Calculated properties

formula	system	method	shortest hafnium–tungsten distance, from the molecule to the surface [Å]
(2×1)-O/W(110) with 1/2 ML of O at 3-fold sites	HfCl4 adsorbed, supercell area of 1.13 nm²	r²SCAN+rVV10	3.17